- Ni$_5$B$_3$ (space group I4/mcm): the RPA on the volume (on r2SCAN's orbitals) RPA atomic volume 8.71 Å³/atom
- ZnSiN2 (space group I-42d): r2SCAN meta-GGA total magnetic moment per atom 0.00 μB/atom
- TiV$_5$ (21$\bar{1}$) (space group C2/m): r2SCAN meta-GGA γ$_{surf}$ 2.22 J m-2
- Y$_3$Cu$_2$Ga (01$\bar{1}$4) (space group P$\bar{3}$m1): r2SCAN meta-GGA electron work function 3.47 eV